Computed values

| formula | symmetry | system | method | plasma energy ħω_p from σ1(ω) below 0.5 eV in dynamical mean-field theory [eV] |
|---|---|---|---|---|
| TaFeIr2Al2 | P-3m1 | double counting: fixed, kelvin: 600, wavelength: 633 | r²SCAN+DMFT at 600 K with a fixed double counting, paramagnetic, from the conductivity under 0.5 eV | 2.86 |